transition-state theory on r2SCAN+rVV10 predicts that the reaction N-H* + Hf(NMe2)4 → N-Hf(NMe2)3* + HNMe2 (Hf(NMe2)4 = tetrakis(dimethylamido)hafnium) at a full inhibitor layer of 1,2-ethanedithiol (bound by ethanedithiol + NH2* → C2H5S2* + NH3; 3.4 per nm²), less one molecule per cell, on a-Si₃N₄ slab terminated by NH₂ (4.3 nm⁻²) and NH (4.3 nm⁻²) (A = 1.16 nm², P = 10 Pa) (remark: not checked against measurements; its edge-sharing tetrahedra may be unusually reactive; one patch of a glass that a learned potential made; the reference layer relaxed to a lower form; the slab has a lower form; with estimated vibrations) has a log10 of the site-normalised net rate (s⁻¹) at 150 °C, parallel reactions not considered of -19.7, a log10 of the site-normalised net rate (s⁻¹) at 250 °C, parallel reactions not considered of -17.2 and a log10 of the site-normalised net rate (s⁻¹) at 350 °C, parallel reactions not considered of -15.5.